Simulation summary

formula	symmetry	functional	result
CrNiRhPt	Pmmm	r2SCAN	states at the Fermi level per eV per atom of its element (Cr 3d) 1.26; states at the Fermi level per eV per atom of its element (Ni 3d) 1.30; states at the Fermi level per eV per atom of its element (Rh 4d) 0.91; states at the Fermi level per eV per atom of its element (Pt 5d) 0.47
FePd₃Au₂	No. 65	r2SCAN	mean Bader charge (Fe) 0.86 e; mean Bader charge (Pd) -0.16 e; mean Bader charge (Au) -0.19 e
La2Ni3Ru	R-3m	r2SCAN	field gradient Vzz (La) -1.54 ×10²¹ V/m²; field gradient's asymmetry (La) 0.00; quadrupole coupling size (La) 7.66 MHz; highest NQR line (La) 1.64 MHz; field gradient Vzz (Ni) -3.37 ×10²¹ V/m²; field gradient's asymmetry (Ni) 0.31
SrPdSb	No. 109	r²SCAN+rVV10	interband ε2 (3 eV) 8.3; interband ε2 (5 eV) 5.9
K₃LaEr₂Se₆	No. 12	r²SCAN+rVV10 shifted to the HSE06 gap	refractive index at long wavelengths 2.26; electronic permittivity 5.13; refractive index at 589 nm 2.40; birefringence at long wavelengths 0.124; birefringence at 589 nm 0.168; Abbe number 12
In₂SnTe₄	No. 111	r²SCAN+rVV10	formation energy -0.25 eV per atom
NiAs-type baria	-	r2SCAN	elastic constant (C11) 114 GPa; elastic constant (C12) 65.6 GPa; elastic constant (C13) 35.4 GPa; elastic constant (C33) 171 GPa; elastic constant (C44) 23.8 GPa
Ra₂ZnReO₆	No. 225	r2SCAN	highest NQR line (O) 1.00 MHz
TaAl14	P42/mnm	r2SCAN	interband ε2 (3 eV) 19; interband ε2 (5 eV) 3.9
Cr₂SnTe₄	No. 227	HSE06	theoretical band gap 0.00 eV
Rb₂LiUS₄	No. 10	HSE06	theoretical least direct gap 2.34 eV
C₁₆H₁₀N₄O₄PbS₂	No. 13	r²SCAN+rVV10	nearest neighbours (N–H) 1.02 Å; nearest neighbours (C–H) 1.08 Å; nearest neighbours (C–O) 1.27 Å; nearest neighbours (C–N) 1.32 Å; nearest neighbours (C–C) 1.38 Å; nearest neighbours (C–S) 1.74 Å